DFT results

Experimentally, In (I4/mmm) has a density of 7.31 g/cm³ (face-centred tetragonal, 293 K). Within DFT-PBE, In [I4/mmm] is found to have a crystallographic density D$_{x}$ of 6.929 g cm⁻³ and an average nearest-neighbor distance of 3.353 angstrom.

Within PET-OMat-S (machine-learned potential), Mg$_{6}$Cd$_{2}$S$_{5}$Se$_{3}$ [P3m1] is found to have a C$_{44}$ of 15.62 GPa.

Experiment gives SrO (Fm-3m) a bulk modulus of 84.4 GPa (240 K, from single-crystal elastic constants). rock-salt SrO [Fm-3m] was studied in DFT (r2SCAN), where its compression modulus equals 94 GPa.

Within DFT (r2SCAN), AsBrGa2 [R3m, No. 160] (under biaxial strain of -0.5% in the (0001) plane) is found to have a calculated minimum vertical band gap of 1.461 eV.

Within GFN1-xTB (tight binding), MoW$_{2}$NbSe$_{8}$ [Imm2] (+2.25% (010) biaxial strain, out-of-plane dimension fixed) is found to have an electronic DOS in a window of about ±0.4 eV centered on the Fermi energy of 0.322 states/eV per atom, an energy relative to the unstrained structure of 10.04 meV/atom and an average in-plane normal stress (+ tensile, − compressive) of 3.562 GPa.

Within PET-OMat-S (machine-learned potential), HgMg$_{5}$ [P2/m] is found to have a formation energy per atom of -0.07 eV atom⁻¹.

Within DFT-PBEsol, MnB$_{2}$VO$_{6}$ [R$\bar{3}$] (sheared by +1.12% between the [11$\bar{2}$0] and [1$\bar{1}$00] axes) is found to have a magnetic moment of 0.60 μ_B/atom.

Within DFT-PBE, NaCl-type scandium bismuthide (remark: without LO-TO splitting) is found to have a highest phonon wavenumber at q = 0 (without LO–TO splitting) of 184 cm-1.

Within DFT-PBE, AlInO$_{3}$ [R3c] is found to have a lowest q = 0 optical phonon frequency ν$_{opt}$ (minus sign if imaginary) of 140.6 cm-1 and a ⟨ε$_{∞}$⟩ of 4.227.

alpha-gallium was studied in DFT (r2SCAN), where its lowest q = 0 optical phonon frequency ν$_{opt}$ (minus sign if imaginary) equals 73.30 cm-1.

TiW$_{2}$ZrSi$_{4}$ [Pm] ((001) plane strained biaxially by -1.5%) was studied in MACE-MPA-0 (machine-learned potential) (remark: doubtful: it relaxed to a cell whose proportions differ from the given one's by over 8%), where its energy relative to the unstrained structure equals 3.729 meV/atom and its average in-plane normal stress (+ tensile, − compressive) equals -2.617 GPa.

Experimentally, P2O5 (Fdd2) has a formation enthalpy of -3096 kJ/mol for P4O10, or -2.292 eV/atom (orthorhombic, 298 K). O-form diphosphorus pentoxide was studied in DFT-PBEsol, where its formation energy per atom equals -2.05 eV atom⁻¹.

Within revTPSS, InGaPBi [Pmm2] (remark: doubtful: it includes the strain energy of another functional's geometry) is found to have a formation energy per atom of 0.04 eV atom⁻¹.

Within DFT (r2SCAN), Bi$_{2}$LaO$_{4}$Cl [P4/mmm] (sheared by +2.25% between the [110] and [001] axes) is found to have a lowest q = 0 optical phonon frequency ν$_{opt}$ (minus sign if imaginary) of 51.89 cm-1.

Sn$_{2}$Ge$_{5}$Si [I$\bar{4}$2m] (+2% (001) biaxial strain, out-of-plane dimension fixed) was studied in DFT (LDA), where its energy relative to the unstrained structure equals 8.809 meV/atom and its average in-plane normal stress (+ tensile, − compressive) equals 2.796 GPa.

Within optB88-vdW, Sn$_{2}$Ba$_{3}$Te$_{7}$ [I4/mmm] (pressurized to 2 GPa) (remark: doubtful) is found to have an electronic DOS in a window of about ±0.4 eV centered on the Fermi energy of 0.326 states/eV per atom.

Experiment gives SiC (F-43m) a longitudinal speed of sound of 11.2 km/s (cubic) and a Debye temperature of 1200 K (3C, quoted as acoustic-phonon Debye temperature, approximate). Experiment gives SiC (phase not stated) a transverse speed of sound of 7.2 km/s (ceramic, armour-grade tile, density 3.155 g/cm3, ultrasonic). Within DFT (LDA), zinc-blende silicon carbide is found to have an aggregate compressional wave velocity V$_{P}$ of 12.18 km/s, a shear sound speed (polycrystalline) of 7.679 km/s and a Debye temperature derived from elastic moduli of 1160 K.

Within MACE-MPA-0 (machine-learned potential), GaAlAs2 [P3m1] is found to have a volume of 23.6 A^3/atom.

Within RPBE, an atomically thin sheet of SnZrS$_{2}$Se$_{2}$ (remark: doubtful) is found to have a workfunction of 5.81 eV.

An atomically thin sheet of ZrNbS$_{2}$Te$_{2}$ (isotropic in-plane strain of -1.2%) was studied in DFT (LDA), where its electronic DOS in a window of about ±0.2 eV centered on the Fermi energy equals 0.598 states/eV per atom.

In the lab, GaAs0.5Sb0.5 (alloy, F-43m) shows a band gap of 0.81 eV. Within RPBE, Ga$_{2}$AsSb [P$\bar{4}$m2] (remark: doubtful: the gap is so narrow that the bands may be crossed or inverted) is found to have a calculated minimum vertical band gap of 0.100 eV.

Within DFT-PBEsol, Cu$_{5}$Nb$_{2}$Ti$_{3}$ [P3m1] is found to have an electronic DOS in a window of about ±0.2 eV centered on the Fermi energy of 0.962 states/eV per atom.

In the lab, unstrained AgBr (phase not stated) shows a smallest direct gap of 4.44 eV (4.2 K, exciton peak plus binding energy, optical absorption). Within PW91, bromargyrite (silver bromide) ((111) plane strained biaxially by +1%) is found to have a calculated minimum vertical band gap of 2.352 eV.

Within WC, BaSrF2I2 [R-3m] (remark: doubtful: it includes the strain energy of another functional's geometry) is found to have a formation energy per atom of -2.67 eV atom⁻¹.